First-principles data

Task: estimate the r²SCAN result for YMgFeCoGe₂ (P4̄m2).
Answer: E_f -0.38 eV per atom

Q: What does r²SCAN give for TaMnCo₂ (Fm3̄m)?
A: The E_f is -0.29 eV per atom.

Task: estimate the r²SCAN+rVV10 result for AlTiS₃ (P2/c).
Answer: E_f -1.38 eV per atom

Task: estimate the r²SCAN result for Ca₂RuO₅ (I4/mmm).
Answer: E_f -1.98 eV per atom

Q: What does r²SCAN give for CaCuZnMnSe₄ (I4̄)?
A: The E_f is -0.93 eV per atom.

Task: estimate the r²SCAN+rVV10 result for HgBe4Se5 (C2).
Answer: E_f -0.76 eV per atom

Q: What does r²SCAN+rVV10 give for Ga₂Se (digallium selenide) (P3̄m1)?
A: The E_f is -0.40 eV per atom.

Task: estimate the r²SCAN result for MgGa2GeO6 (C2/c).
Answer: E_f -2.21 eV per atom

Task: estimate the r²SCAN result for Pt2WO5 (Pmma).
Answer: E_f -1.16 eV per atom

Q: What does r²SCAN+rVV10 give for Rh2GeS5 (P-1)?
A: The E_f is -0.44 eV per atom.

Task: estimate the r²SCAN result for SrAu₄S₃ (R3̄c).
Answer: E_f -0.66 eV per atom

Task: estimate the r²SCAN result for Hf₃W₂Tc₄Zn (P4mm).
Answer: E_f -0.33 eV per atom

Q: What does r²SCAN+U give for AlV(BO₃)₂ (R3̄)?
A: The E_f is -2.84 eV per atom.

Q: What does r²SCAN give for NaRh₂NbO₆ (R3)?
A: The E_f is -1.77 eV per atom.

Task: estimate the r²SCAN result for SrScCoRuAg (P3m1).
Answer: E_f -0.15 eV per atom

Q: What does r²SCAN+U give for BaCa₂CuFe₂O₇ (P4/mmm)?
A: The E_f is -2.31 eV per atom.

Q: What does r²SCAN+U give for Li₄Ni₃Mn₃Nb₂O₁₆ (P1)?
A: The E_f is -2.15 eV per atom.

Task: estimate the r²SCAN+rVV10 result for PtTiTe₂ (P3m1).
Answer: E_f -0.76 eV per atom

Q: What does r²SCAN give for Ti₂MoFe₆ (R3̄m)?
A: The E_f is -0.06 eV per atom.

Q: What does r²SCAN+U+rVV10 give for Li₇CdMn₆Se₇Br₇ (P3)?
A: The E_f is -1.26 eV per atom.

Task: estimate the r²SCAN+U result for Cu₃MnRh₄O₉ (P6̄m2).
Answer: E_f -1.03 eV per atom

Q: What does r²SCAN give for BaMg₂Te₃ (Pmn2₁)?
A: The E_f is -1.39 eV per atom.

Q: What does r²SCAN give for GaV₃Mo₁₆S₃₂ (P4̄3m)?
A: The E_f is -0.92 eV per atom.

Q: What does GGA-PBEsol give for ScCo₆Ga₆ (Immm)?
A: The E_f is -0.37 eV per atom.